4H-SiC [P63mc], vacancy of Si, 4H polytype, charge -2, spin 1, on the quasi-cubic site of Si, about Cs symmetry, nucleus: C with 3 Si at 1.82 Å, 3.37 Å from the atom with the most spin, mean of 2 alike / hybrid DFT (HSE06) (remark: not fully relaxed) / ¹³C hyperfine tensor eigenvalue with the smallest absolute value 25.6 MHz / ¹³C hyperfine tensor eigenvalue with the second-largest absolute value 26.4 MHz / largest-magnitude principal component of the carbon-13 HFC tensor 92.5 MHz / core-polarization contribution to the ¹³C isotropic hyperfine coupling constant -25.7 MHz